Task: estimate the r²SCAN ΔSCF on r²SCAN+rVV10 geometries result for a surface Hf atom (bonded to 6 O, and to N of the adsorbate; 1.8 Å below the adsorbate-free surface's top heavy atom) beside intact adsorbed SiH3(NMe2) on surface-hydroxylated m-HfO2(-111) (2.3 OH_t and 2.3 OH_br per nm²) (coverage 0.76 per nm²) (remark: its lab check passed, but had no case like this; less sure for a transition metal in a compound).
Answer: core-level Hf 4f7/2 binding-energy shift (relative to the substrate's own line) 0.10 eV, initial-state part of the Hf 4f7/2 shift (relative to the substrate's own line) 0.07 eV and final-state (screening) part of the Hf 4f7/2 shift (relative to the substrate's own line) 0.03 eV